formula	symmetry	case	method	remark	result
Co2GaBiO6	R3	-	rSCAN	not the ground state	near-Fermi-level density of states (DOS, window half-width ≈ 0.2 eV) 0.360 states/eV per atom; spin polarisation of the electronic states near the Fermi level 9.70 %; max. atomic spin moment m_s 2.694 Bohr magnetons
NbW2	Fd-3m, no. 227	-	PBEsol	-	near-Fermi-level density of states (DOS, window half-width ≈ 0.2 eV) 1.152 states/eV per atom; direction-averaged Drude plasma frequency 3.584 eV; (ρλ)_avg over directions 10.44 10⁻¹⁶ Ω m²
Au3Pt	I4/mmm, no. 139	-	r2SCAN+SOC	-	near-Fermi-level density of states (DOS, window half-width ≈ 0.2 eV) 0.338 states/eV per atom; mean Fermi velocity ⟨v_F⟩ 8.356 10⁵ m/s
Ta8Al	I4/mmm, no. 139	-	HSE06	-	near-Fermi-level density of states (DOS, window half-width ≈ 0.2 eV) 0.725 states/eV per atom
In3SeS	P2/m, no. 10	-	HSE06	-	near-Fermi-level density of states (DOS, window half-width ≈ 0.2 eV) 0.157 states/eV per atom
ZrNiSi2	P4/nmm, no. 129	-	PBEsol	-	near-Fermi-level density of states (DOS, window half-width ≈ 0.2 eV) 0.623 states/eV per atom; Hill-averaged shear modulus G_H 91.76 GPa; modulus of elasticity (Hill average) 227.3 GPa; single-crystal elastic constant C11 252.3 GPa; single-crystal elastic constant C12 92.59 GPa; single-crystal elastic constant C13 106.1 GPa
Sc2PC	R-3m	-	PBEsol	-	near-Fermi-level density of states (DOS, window half-width ≈ 0.2 eV) 0.294 states/eV per atom; mean Fermi velocity ⟨v_F⟩ 6.478 10⁵ m/s; Hill-averaged shear modulus G_H 62.79 GPa; modulus of elasticity (Hill average) 161.4 GPa; single-crystal elastic constant C11 204.5 GPa; single-crystal elastic constant C12 88.90 GPa
YTi2InC	P4/mmm, no. 123	-	rev-vdW-DF2	-	near-Fermi-level density of states (DOS, window half-width ≈ 0.2 eV) 0.862 states/eV per atom
TaMnIrNi	Pmmm, no. 47	at the lattice parameters of VMnIrNi	r2SCAN-L	-	near-Fermi-level density of states (DOS, window half-width ≈ 0.2 eV) 0.715 states/eV per atom; mean Fermi velocity ⟨v_F⟩ 3.496 10⁵ m/s; spin polarisation of the electronic states near the Fermi level -15.03 %; max. atomic spin moment m_s 2.517 Bohr magnetons
W3Ge5As	C2, no. 5	-	r2SCAN	-	near-Fermi-level density of states (DOS, window half-width ≈ 0.2 eV) 0.311 states/eV per atom
Rb2In2PbSn	P4mm, no. 99	-	r2SCAN	doubtful	near-Fermi-level density of states (DOS, window half-width ≈ 0.2 eV) 0.183 states/eV per atom
Y3ZnGa3Ge2	P-62m, no. 189	-	AM05	-	near-Fermi-level density of states (DOS, window half-width ≈ 0.2 eV) 0.348 states/eV per atom
SrAuAg	P-6m2	-	HSE06	-	near-Fermi-level density of states (DOS, window half-width ≈ 0.2 eV) 0.290 states/eV per atom; mean Fermi velocity ⟨v_F⟩ 8.697 10⁵ m/s
TiTaAl6	C2/m, no. 12	-	vdW-DF-cx	-	near-Fermi-level density of states (DOS, window half-width ≈ 0.2 eV) 0.315 states/eV per atom
TiVGe	I4/mmm, no. 139	-	r2SCAN-L	-	near-Fermi-level density of states (DOS, window half-width ≈ 0.2 eV) 0.562 states/eV per atom
CaMgSn	P63mc, no. 186	-	rMS-RPBEl	-	near-Fermi-level density of states (DOS, window half-width ≈ 0.2 eV) 0.131 states/eV per atom